Simulation summary

| Compound | Space group | Case | Functional | Result |
|---|---|---|---|---|
| hR24-WB3 | R-3m | Al substituting for B, 1 in 24 | DFT-r2SCAN | density of states within about 0.4 eV of the Fermi energy 0.107 states/eV per atom |
| MgSc₆Ir₅ | No. 71 | - | DFT-PBEsol | elastic Debye temperature θ_D 335.6 K |
| CaScSe2 | P4/nmm | neutral Sc-on-Se antisite (next to 1 Ca and 5 Sc), 32-atom cell | r2SCAN+SOC | density of states within about 0.4 eV of the Fermi energy 0.453 states/eV per atom |
| Zr₂Ti₃NbN₆ | No. 6 | neutral Ti vacancy (V_Ti) (site 3 of 3), 24-site supercell | WC | density of states within about 0.4 eV of the Fermi energy 0.352 states/eV per atom |